Calculated properties

PBE run on 2H-aluminium phosphide (112̄0) surface, 7.8 Å film finished: electron affinity = 3.93 eV
PBE+D3(BJ) run on NbWS4 [P-6m2], N substituting for S (next to 3 W), 1 in 16 finished: near-Fermi-level density of states (DOS, window half-width ≈ 0.4 eV) = 0.407 states/eV per atom
r2SCAN run on trigonal Te [P3121], (0001) surface, 6.0 Å film finished: calculated band gap = 0.49 eV; vs measured: bulk Te (P3121): band gap 0.33 eV (0 K)
LDA run on In₂GaAlO₆ (indium gallium aluminum oxide) [R3] finished: calculated band gap = 2.13 eV
PBE run on Ge [P43212], neutral Ge vacancy (site 1 of 2), 24-atom cell, from the pure elements finished: E_form = 1.88 eV
r2SCAN+D3(BJ) run on InGaS2 [P63mc], sheet, 4 layers (remark: doubtful) finished: ionization potential = 6.61 eV
PBEsol run on ordered Cd₀.₂₅Hg₀.₇₅Se [P4̄2m], gallium at the mercury position (Ga_Hg) (site 2 of 2), under -0.5% of biaxial strain in the (001) plane, 1 in 12 (remark: doubtful) finished: energy of substitution = -0.46 eV
PBE run on Sc3In2N5 [C2/m], neutral Sc vacancy (site 1 of 2), 30-atom cell, from the pure elements finished: E_form = 8.70 eV
r2SCAN run on altaite (lead(II) telluride), (110) slab, 9.1 Å film (remark: doubtful: it includes the strain energy of another functional's geometry) finished: E_surf = 0.26 J m-2
LDA run on In₂Ga₅As₇ (indium gallium arsenide) [P1], neutral arsenic-on-gallium antisite defect (As_Ga) (site 3 of 5), 28-atom cell finished: largest atomic spin magnetic moment = 0.000 μ_B
PBE+D3(BJ) run on SSeW [P3̄m1], 2D form, 3 layers finished: cleaving energy = 0.60 J m-2
r2SCAN+rVV10 run on AlN [F-43m], Ge substituting for Al, 1 in 27 (remark: doubtful: it includes the strain energy of another functional's geometry) finished: energy of substitution = 4.58 eV